DFT results

- tetragonal MgY2Ga2 (P4/mbm, #127), (100) slab, 14.6 Å thick film: HSE06 (remark: doubtful: it includes the strain energy of another functional's geometry) surface energy γ 1.4 J/m²
- tetragonal Sr2ZnO2I2 (I4/mmm, #139), nanosheet, 1 ML: PBEsol IP 5.2 eV
- rhombohedral LiRuO3 (R-3c, #167), Ca-on-Li substitution, 1 out of 8: WC (remark: doubtful: a missing or small moment may come from starting with too little spin, or none) density of electronic states g(E) within roughly 0.4 eV on either side of the Fermi level 0.627 states/eV per atom
- tetragonal MgTl2SnTe4 (I-42m, #121), neutral Sn interstitial, 32-atom host supercell, chemical potentials taken from the elemental phases: PBEsol (remark: doubtful) formation energy E_f 1.6 eV
- orthorhombic Mg3Sn5O8 (Cmm2, #35), nanosheet, 1 ML: r2SCAN+D3(BJ) enthalpy of formation -1.7 eV/atom
- Sr4SSe3 (Cmmm): HSE06 a-axis lattice constant 8.789 angstrom, unit cell dimension b 12.43 angstrom, unit-cell parameter c 4.393 angstrom, density 4.287 g/cm3, average nearest-neighbor distance 3.090 angstrom, average distance from Se to its 6 nearest neighbors 3.119 angstrom
- rhombohedral InGa3PAs3 (R3m, #160), (11-20) slab, 4.0 Å thick film: HSE06 surface energy γ 0.5 J/m²
- orthorhombic Rb2PdSe2 (Immm, #71): r2SCAN+SOC theoretical energy gap 1.1 eV
- BaCrS2 (P4/nmm): HSE06 magnetization M 1.0 Bohr magnetons per atom
- cubic Ca2Rh (Fm-3m, #225), (111) slab, 3.9 Å thick film: HSEsol density of electronic states g(E) within roughly 0.2 eV on either side of the Fermi level 0.621 states/eV per atom
- Ba3SnN (P63/mmc): PBEsol K0 25 GPa
- hexagonal HfCuGa (P-62m, #189): r2SCAN+SOC mean atomic volume 16 A^3/atom